r²SCAN+U+rVV10 gives MnAl2I6Br2 [C2/m] an electron density-of-states effective mass of 2.0 m_0, a CB effective density of states at 300 K of 6.9e+19 cm⁻³, a spacing of the two lowest conduction bands in the spin channel of the CBM of 0.12 eV, an effective mass (holes) of 1.9 m_0, a m_h* (DOS) of 3.2 m_0 and a valence band effective density of states N_v at 300 K of 1.4e+20 cm⁻³.
r2SCAN meta-GGA predicts that Sc2Mg2Ag2AuIn [P-4m2] has a worst-axis resistivity scaling figure of merit ρ_0 × λ of 16.9 ×10⁻¹⁶ Ω m².
r2SCAN meta-GGA gives La4Rh3Ge [Pmm2] an electric field gradient V_zz at Ge of -5.23 ×10²¹ V/m², a η of the EFG at Ge of 0.21, a Ge quadrupolar coupling magnitude of 24.8 MHz and a highest pure quadrupole resonance frequency of germanium of 4.11 MHz.
r²SCAN+U gives FeCmTeO6 [P-31c] a Fe spin moment magnitude (with SOC) of 4.01 μ_B, a size of the spin moment μ_S per curium atom with spin-orbit interaction included of 6.27 μ_B and a total spin mag. moment incl. SO coupling of 1.84 μB per formula unit.